First-principles data

A-La2O3, vacancy–Hf complex (V_O–Hf_La), charge 0, spin 1/2, on the O site with 4 La at a mean 2.39 Å, about Cs symmetry, nucleus: La with 7 O at 2.36 to 2.69 Å, 3.9 Å from the atom with the most spin, mean of 2 alike / PBEsol on HSE06 geometries (remark: this charge is never the stable one) / N↑ − N↓ in the atom's Voronoi cell 0.008 electrons
4H-SiC (P63mc), Ga on Si's site next to Mg on Si's site, 4H polytype, charge -1, spin 1, on the hexagonal site of Si and the quasi-cubic site of Si, about C1 symmetry, nucleus: Si with 4 C at 1.85 to 1.89 Å, 5.02 Å from the atom with the most spin / r2SCAN on HSE06 geometries (remark: the ground state is unsure) / N↑ − N↓ in the atom's Voronoi cell 0.000 electrons
monoclinic HfO2, W–S complex (W_Hf–S_O), charge -1, spin 3/2, on the O site with 3 Hf at a mean 2.08 Å, about C1 symmetry, nucleus: Hf with 7 O at 2.05 to 2.31 Å, 3.13 Å from the atom with the most spin / DD-PBE0 on HSE06 geometries / N↑ − N↓ in the atom's Voronoi cell 0.006 electrons
m-ZrO2, Pd substituting for Zr (Pd_Zr), charge -3, spin 1/2, about C1 symmetry, nucleus: Pd with 4 O at 2.09 to 2.26 Å, part of the defect and with the most spin / PBEsol on HSE06 geometries / N↑ − N↓ in the atom's Voronoi cell 0.659 electrons
anatase (TiO2), Mn substituting for Ti (Mn_Ti), charge -2, spin 5/2, about D2d symmetry, nucleus: Mn with 6 O at 2.05 to 2.19 Å, part of the defect and with the most spin / DD-PBE0 on HSE06 geometries / N↑ − N↓ in the atom's Voronoi cell 4.470 electrons
ordered Hf0.5Zr0.5O2 (Pc), W–Mg complex (W_Hf–Mg_Hf), polar orthorhombic phase, Hf and Zr in alternate (001) planes, charge +1, spin 1/2, about C1 symmetry, nucleus: W with 7 O at 1.77 to 2.27 Å, part of the defect, 3.77 Å from the atom with the most spin / r2SCAN on HSE06 geometries / N↑ − N↓ in the atom's Voronoi cell 0.000 electrons
diamond cubic Si, Bi–Au complex (Bi_Si–Au_Si), charge +1, spin 3/2, about C3v symmetry, nucleus: Au with 3 Si at 2.41 Å and 1 Bi at 2.75 Å, part of the defect and with the most spin / DD-PBE0 on HSE06 geometries (remark: the ground state is unsure) / N↑ − N↓ in the atom's Voronoi cell 0.424 electrons
wurtzite AlN, Zr–Ca complex (Zr_Al–Ca_Al), charge -1, spin 1/2, about Cs symmetry, nucleus: Al with 4 N at 1.84 to 1.90 Å, 3.21 Å from the atom with the most spin, mean of 2 alike / PBEsol on HSE06 geometries / N↑ − N↓ in the atom's Voronoi cell 0.012 electrons